First-principles data

Crystal  System  Functional  Remark  net growth per cycle (GPC) of Mo at 200 °C [atoms/nm²]
ABC-type thermal ALD of Mo on Mo(321) (A = Mo(CO)₆, B = O₂, C = H₂)  doses: 10 Pa for 2 s then 100 Pa for 10 s then 100 Pa for 10 s, with 5 s purges  a mean-field microkinetic model on r2SCAN+rVV10//rev-vdW-DF2 (worse than guessing on published processes)  this model missed its lab check; every site acts as a step edge in the model; the model has no sink for the precursor's carbon, so any that stays limits growth; saturation is unsure, as dense layers rebuild the surface; unlimited, CVD-like growth from an endless supply of gas, with solid MoO2 favoured; the precursor alone deposits more if its residues can form a compound  23